Mg4NbPN6 (Cm, #8) by PET-OMAD-S (machine-learned potential) -> GH 64.46 GPa, VRH-averaged elastic modulus E 167.2 GPa, νH 0.297, longitudinal wave speed cL in a polycrystal 7.982 km s⁻¹, isotropic aggregate VS 4.290 km s⁻¹, θD^el 622.0 K
Ti2Ru4NiAl3 (P4mm) by PET-OMat-S (machine-learned potential) -> GH 97.76 GPa, VRH-averaged elastic modulus E 250.1 GPa, elastic modulus C11 324.8 GPa, elastic modulus C12 127.2 GPa, elastic modulus C13 112.3 GPa, elastic modulus C33 345.1 GPa
MoRhCu4 (F-43m, #216) by PET-OMAD-S (machine-learned potential) -> GH 81.34 GPa, VRH-averaged elastic modulus E 216.1 GPa, elastic modulus C11 326.6 GPa, elastic modulus C12 151.5 GPa, elastic modulus C44 77.44 GPa, νH 0.328
TaNbMoNi (F-43m) by MACE-MPA-0 (machine-learned potential) -> GH 57.43 GPa, VRH-averaged elastic modulus E 158.3 GPa, elastic modulus C11 271.9 GPa, elastic modulus C12 189.7 GPa, elastic modulus C44 71.87 GPa, νH 0.379
Sn2HfO4 (P42/mbc) by CHGNet 0.3.0 (machine-learned potential) -> GH 16.46 GPa, VRH-averaged elastic modulus E 42.57 GPa, elastic modulus C11 41.56 GPa, elastic modulus C12 31.89 GPa, elastic modulus C13 19.20 GPa, elastic modulus C33 93.96 GPa
Y3PdZn2 (P-3m1, #164) by PET-OMAD-S (machine-learned potential) -> GH 30.21 GPa, VRH-averaged elastic modulus E 79.60 GPa, elastic modulus C11 115.7 GPa, elastic modulus C12 57.20 GPa, elastic modulus C13 45.63 GPa, elastic modulus C33 125.2 GPa
LaAg2InO4 (P-3m1, #164) by DFT (PBEsol) -> GH 20.91 GPa, VRH-averaged elastic modulus E 58.83 GPa, elastic modulus C11 132.9 GPa, elastic modulus C12 73.21 GPa, elastic modulus C13 83.03 GPa
MgGa2TeSe3 (P1) by DFT (PBEsol) -> GH 17.79 GPa, VRH-averaged elastic modulus E 45.37 GPa, maximum zone-centre vibrational frequency of the computational cell 276.9 1/cm, ΔH_mix relative to MgGa2Te4 (I-4) and MgGa2Se4 (I-4) 7.785 meV/atom, νH 0.275, longitudinal wave speed cL in a polycrystal 3.490 km s⁻¹
TaNb3V4Al4 (Pmm2) by SevenNet-0 (machine-learned potential) (remark: doubtful: it relaxed to a cell whose proportions differ from the given one's by over 8%) -> GH 51.08 GPa, VRH-averaged elastic modulus E 136.8 GPa, maximum zone-centre vibrational frequency of the computational cell 394.2 1/cm, ΔH_mix relative to TaVAl (Imma) and NbVAl (Imma) 0.569 meV/atom, νH 0.339, longitudinal wave speed cL in a polycrystal 5.575 km s⁻¹
Ba2MgH6 (P-3m1, #164) by DFT (PBEsol) -> GH 34.54 GPa, VRH-averaged elastic modulus E 81.61 GPa, elastic modulus C11 91.32 GPa, elastic modulus C12 15.46 GPa, elastic modulus C13 21.69 GPa
Au2Al3 (P-3m1, #164) by PET-MAD-S 1.6 (machine-learned potential) -> GH 29.12 GPa, VRH-averaged elastic modulus E 79.37 GPa, elastic modulus C11 167.8 GPa, elastic modulus C12 82.76 GPa, elastic modulus C13 62.65 GPa, elastic modulus C33 129.9 GPa
ScPt5Al2 (I4/mmm, #139) by PET-OMat-S (machine-learned potential) -> GH 82.67 GPa, VRH-averaged elastic modulus E 216.2 GPa, elastic modulus C11 270.9 GPa, elastic modulus C12 142.4 GPa, elastic modulus C13 151.9 GPa, elastic modulus C33 255.0 GPa
AgAl3Sb2Te2 (P-4m2, #115) by PET-MAD-S 1.6 (machine-learned potential) -> GH 21.31 GPa, VRH-averaged elastic modulus E 55.60 GPa, elastic modulus C11 80.33 GPa, elastic modulus C12 22.35 GPa, elastic modulus C13 38.08 GPa, elastic modulus C33 69.91 GPa
LuScTi2O7 (C2) by SevenNet-0+D3(BJ) (machine-learned potential) -> GH 41.31 GPa, VRH-averaged elastic modulus E 111.9 GPa, maximum zone-centre vibrational frequency of the computational cell 817.4 1/cm, ΔH_mix relative to Lu2Ti2O7 (C2/m) and Sc2Ti2O7 (C2/m) 0.349 meV/atom, νH 0.354, longitudinal wave speed cL in a polycrystal 6.214 km s⁻¹
CuAu3F8 (C2/m, #12) by rVV10 -> GH 12.62 GPa, VRH-averaged elastic modulus E 34.70 GPa, maximum zone-centre vibrational frequency of the computational cell 466.2 1/cm, νH 0.375
LaPtNiSi (R3m, #160) by PET-OMat-S (machine-learned potential) -> GH 26.72 GPa, VRH-averaged elastic modulus E 73.95 GPa, elastic modulus C11 167.8 GPa, elastic modulus C12 85.50 GPa, elastic modulus C13 75.48 GPa, elastic modulus C33 147.8 GPa